Calculated properties

[r2SCAN with spin-orbit coupling] FrMoO3F in No. 100: Rashba contribution to the spin texture at the conduction band edge (r2SCAN) = 0.00 %, r2SCAN VBM valley splitting = 0.000 meV
[r2SCAN+U] dimanganese trioxide (Mn2O3) in No. 60: calculated density = 5.22 g cm⁻³, decomposition energy ΔEd (compound minus competing phases) = 68 meV per atom [expt.: Mn2O3 (bixbyite, Ia-3): density 5.02 g/cm³]